AlI3 on the Al-terminated (001) surface of θ-phase CuAl2 by detailed balance with unit sticking on RPBE//rev-vdW-DF2 (remark: the same calculation in rev-vdW-DF2 missed its lab check on binding energies; some starts fell apart, so it may be short-lived) → log10 of the desorption rate constant in s⁻¹ at 200 °C 4.1, log10 of the desorption rate constant in s⁻¹ at 300 °C 6.3, log10 of the desorption rate constant in s⁻¹ at 400 °C 7.8
SiFI3 adsorbed on Si-terminated IrSi(011) (axes b < a < c) by detailed balance with unit sticking on rev-vdW-DF2 (remark: this method missed its lab check on binding energies; some starts fell apart, so it may be short-lived) → log10 of the desorption rate constant in s⁻¹ at 200 °C 9.0, log10 of the desorption rate constant in s⁻¹ at 300 °C 10.4, log10 of the desorption rate constant in s⁻¹ at 400 °C 11.3
CH3OH on the Al/Ir-terminated (110) surface of IrAl by detailed balance with unit sticking on r²SCAN+rVV10//rev-vdW-DF2 (remark: the same calculation in rev-vdW-DF2 missed its lab check on binding energies) → log10 of the desorption rate constant in s⁻¹ at 200 °C 7.6, log10 of the desorption rate constant in s⁻¹ at 300 °C 9.0, log10 of the desorption rate constant in s⁻¹ at 400 °C 10.0
Si-terminated C49-TiSi2(021) slab (cell edges a < c < b) with adsorbed CH3 by detailed balance with unit sticking on optB88-vdW//rev-vdW-DF2 (remark: the same calculation in rev-vdW-DF2 missed its lab check on binding energies) → log10 of the desorption rate constant in s⁻¹ at 200 °C -10.3, log10 of the desorption rate constant in s⁻¹ at 300 °C -5.7, log10 of the desorption rate constant in s⁻¹ at 400 °C -2.4
CH3NH2 on Mo(321) by detailed balance with unit sticking on RPBE//rev-vdW-DF2 (remark: the same calculation in rev-vdW-DF2 missed its lab check on binding energies) → log10 of the desorption rate constant in s⁻¹ at 200 °C 8.7, log10 of the desorption rate constant in s⁻¹ at 300 °C 10.0, log10 of the desorption rate constant in s⁻¹ at 400 °C 10.8
Ir(CH2CHCHCH2)Cp adsorbed on Ir(111) by detailed balance with unit sticking on optB88-vdW//rev-vdW-DF2 (remark: the same calculation in rev-vdW-DF2 missed its lab check on binding energies) → log10 of the desorption rate constant in s⁻¹ at 200 °C 6.8, log10 of the desorption rate constant in s⁻¹ at 300 °C 8.8, log10 of the desorption rate constant in s⁻¹ at 400 °C 10.1
SiH3OC(CF3)(CHC(CF3)(O)) adsorbed on Rh(211) by detailed balance with unit sticking on r²SCAN+rVV10//rev-vdW-DF2 (remark: the same calculation in rev-vdW-DF2 missed its lab check on binding energies; some starts fell apart, so it may be short-lived; the slab's lower magnetic state isn't used) → log10 of the desorption rate constant in s⁻¹ at 200 °C -12.6, log10 of the desorption rate constant in s⁻¹ at 300 °C -7.1, log10 of the desorption rate constant in s⁻¹ at 400 °C -3.2
CH3C(CH3)O on Ni(111) by detailed balance with unit sticking on r²SCAN+rVV10//rev-vdW-DF2 (remark: the same calculation in rev-vdW-DF2 missed its lab check on binding energies) → log10 of the desorption rate constant in s⁻¹ at 200 °C 7.0, log10 of the desorption rate constant in s⁻¹ at 300 °C 9.0, log10 of the desorption rate constant in s⁻¹ at 400 °C 10.3